{"formula": "the reaction Ru(dmpd)2* → Ru(CH3C(CH)CHC(CH2)CH3)(dmpd)* + H* on Ru(10-15) precovered with 5.9 O per nm²", "case": "1.69 nm² cell, dmpd: 2,4-dimethylpentadienyl", "xc": "optB88-vdW//rev-vdW-DF2", "remark": "the same calculation in rev-vdW-DF2 missed its lab check on clean surfaces' barriers; the layer rearranges into a higher form than its reference, and a lower one may exist; the search may have missed a lower arrangement of the layer", "energy barrier for the surface reaction from the adsorbed initial state [eV]": 0.55, "apparent activation energy relative to the gas-phase reactant [eV]": -2.17}